Simulation summary

HSE06 ΔSCF on r²SCAN geometries gives an In atom (with a share of the trapped electrons; neighbours O at 2.12, 2.24, 2.25, 2.34 and 2.36 Å; nearest metal In at 2.87 Å; 3.97 Å from the defect) at interstitial H (charge -1; as a hydroxyl; nearest metals Ga at 2.3 Å, Zn at 2.6 Å, In at 2.7 Å, Ga at 2.7 Å and Ga at 3.0 Å) in a-InGaZnO (In:Ga:Zn = 3:2:1) (remark: not checked against measurements; a learned potential made the glass; it may ionize in a larger cell; metals trap two of the electrons, and in HSE06 such forms are almost never as stable as charge +1; without the cell's charged background, about 0.2 eV higher per unit of positive charge) a core-level In 3d binding-energy shift (relative to its element's mean in the defect-free film) of -0.63 eV.
LAK ΔSCF on r²SCAN geometries predicts that an In atom (with a share of the trapped electrons; neighbours O at 2.10, 2.13, 2.21 and 2.22 Å; nearest metal Zn at 3.00 Å; 1.62 Å from the defect) at an O vacancy (charge 0; the missing O was bonded to 2 In and 2 Zn; nearest metals In at 1.6 Å, In at 1.8 Å, Zn at 2.3 Å, Zn at 2.5 Å and Zn at 3.2 Å) in a-InGaZnO (In:Ga:Zn = 3:1:1) (remark: not checked against measurements; a learned potential made the glass; includes a lasting rearrangement of the glass) has a core-level In 3d binding-energy shift (relative to its element's mean in the defect-free film) of -0.47 eV.
r²SCAN ΔSCF gives an In atom (neighbours O at 2.11, 2.14, 2.29, 2.31 and 2.35 Å; H at 1.80 Å; nearest metal Ga at 3.19 Å; 1.8 Å from the defect) at two interstitial H from a split H2 (charge 0; as one H on metal and a hydroxyl; the metals nearest to either H are In at 1.8 Å, Ga at 2.3 Å, In at 2.7 Å, In at 2.7 Å and In at 2.8 Å) in amorphous In-Ga oxide (In:Ga = 1:1) (remark: not checked against measurements; a learned potential made the glass) a core-level In 3d binding-energy shift (relative to its element's mean in the defect-free film) of -0.34 eV.
r²SCAN ΔSCF predicts that an In atom (neighbours O at 2.04, 2.07, 2.13, 2.23, 2.33 and 2.59 Å; nearest metal Ga at 3.15 Å; 2.71 Å from the defect) at interstitial H (charge +1; as a hydroxyl; nearest metals Ga at 2.5 Å, Ga at 2.7 Å, Ga at 2.7 Å, In at 2.7 Å and Ga at 3.3 Å) in amorphous indium-gallium oxide (1:2 In:Ga) (remark: not checked against measurements; a learned potential made the glass; without the cell's charged background, about 0.2 eV higher per unit of positive charge) has a core-level In 3d binding-energy shift (relative to its element's mean in the defect-free film) of 0.01 eV.
HSE06 ΔSCF on r²SCAN geometries predicts that an In atom (neighbours O at 2.12, 2.15, 2.15 and 2.30 Å; H at 1.82 Å; nearest metal Zn at 3.04 Å; 1.82 Å from the defect) at interstitial H (charge -1; as H on metal; nearest metals In at 1.8 Å, Ga at 1.9 Å, In at 2.5 Å, Zn at 2.6 Å and In at 3.2 Å) in amorphous In-Ga-Zn oxide (In:Ga:Zn = 2:3:1) (remark: not checked against measurements; a learned potential made the glass; usually not the lowest form at this charge; without the cell's charged background, about 0.2 eV higher per unit of positive charge) has a core-level In 3d binding-energy shift (relative to its element's mean in the defect-free film) of 0.62 eV.